DFT results

r2SCANh run on Ag₁₆Zn₈SnSi₇O₃₂ [P1, triclinic] finished: ΔEf = -1.55 eV atom⁻¹
r2SCAN run on pectolite (NaCa₂Si₃O₈(OH)) finished: calculated band gap = 5.67 eV